Simulation summary

Task: estimate the MACE-MPA-0 (machine-learned potential) result for monoclinic Hf2Y4As5P [Cm, No. 8] (+2.4% strain along the [010] axis, no transverse cell relaxation).
Answer: strain energy Es 6.490 meV atom⁻¹ and σ_uniaxial (tensile > 0) 3.760 GPa

Task: estimate the HSE06 result for alpha-Ta2C [P-3m1] (remark: doubtful).
Answer: Fermi-surface average of vF 6.109 10⁵ m/s